* TaMn2Fe2Cd in C2: PBEsol+DMFT largest persistent d-electron local moment in the paramagnet 1.192 μB, instantaneous d-shell moment (maximum over sites) 2.306 μB, quasiparticle mass renormalisation 2.296
* HfMoSn2Se8 in C2/m, two-dimensional structure, 1-layer: PBEsol+DMFT (remark: not the ground state) largest persistent d-electron local moment in the paramagnet 1.388 μB, instantaneous d-shell moment (maximum over sites) 2.184 μB
* Ni5GeAs2 in Immm: PBEsol+DMFT largest persistent d-electron local moment in the paramagnet 0.070 μB, instantaneous d-shell moment (maximum over sites) 0.999 μB, quasiparticle mass renormalisation 1.307
* Ca4Fe4P4CN3 in I4mm: PBEsol+DMFT largest persistent d-electron local moment in the paramagnet 0.229 μB, instantaneous d-shell moment (maximum over sites) 1.636 μB, quasiparticle mass renormalisation 1.413
* (100)-oriented MnFeHfSi2 surface in I-4m2, 3.7 Å thick film: PBEsol+DMFT largest persistent d-electron local moment in the paramagnet 2.491 μB, instantaneous d-shell moment (maximum over sites) 2.917 μB
* full-Heusler MnCo2Al: PBEsol+DMFT largest persistent d-electron local moment in the paramagnet 3.233 μB, instantaneous d-shell moment (maximum over sites) 3.457 μB
* HfCo2Ga5 in I4/mmm, (100) surface, 5.9 Å film: PBEsol+DMFT largest persistent d-electron local moment in the paramagnet 0.498 μB, instantaneous d-shell moment (maximum over sites) 1.470 μB, quasiparticle mass renormalisation 1.543
* TiMnFe4 in F-43m, neutral Ti vacancy, calculated in a cell of 24 atoms: PBEsol+DMFT largest persistent d-electron local moment in the paramagnet 3.385 μB, instantaneous d-shell moment (maximum over sites) 3.589 μB
* (110)-oriented PdAsO4 surface in I41md, 6.9 Å thick film: PBEsol+DMFT largest persistent d-electron local moment in the paramagnet 0.637 μB, instantaneous d-shell moment (maximum over sites) 1.211 μB, quasiparticle mass renormalisation 3.081
* Sr2RuGa in R3m, Al substituting for Ga, 25% Al: PBEsol+DMFT largest persistent d-electron local moment in the paramagnet 0.120 μB, instantaneous d-shell moment (maximum over sites) 1.385 μB
* Sr2CoO2Cl2 in I4/mmm, substitutional Fe on the Co site, substituted fraction x = 1/5: PBEsol+DMFT largest persistent d-electron local moment in the paramagnet 3.771 μB, instantaneous d-shell moment (maximum over sites) 3.801 μB
* TiSn2S6 in R-3: PBEsol+DMFT largest persistent d-electron local moment in the paramagnet 0.000 μB, instantaneous d-shell moment (maximum over sites) 1.384 μB